Simulation summary

F6PdTl2 (space group #225) was studied in hybrid DFT (HSE06), where its calculated energy gap equals 3.0 eV.